We ran r2SCAN with HSE06 band edges on the point defect V_O in trirutile zinc tantalate (site 4f at 0.31 0.31 0, in the growth that favours it most) (remark: further charges may be stable) and found that its formation energy with Fermi level in mid gap is 0.08 eV.

When the point defect Hg_Sn in Rb2Hg2SnTe4 (space group C2/m) (in the growth that favours it most) is calculated with r2SCAN+rVV10 with HSE06 band edges, the formation energy with Fermi level in mid gap is 0.24 eV.

When the point defect O_P in wurtzite boron phosphide (space group P6_3mc) (in the growth that favours it most) is calculated with r2SCAN with HSE06 band edges, the formation energy with Fermi level in mid gap is 4.38 eV.

When the point defect V_Ag in AgZn3GaS5 (space group P1) (site 1a at 0.5 0.13 0.4, in the growth that favours it most) is calculated with r2SCAN with HSE06 band edges (remark: further charges may be stable), the formation energy with Fermi level in mid gap is 0.13 eV.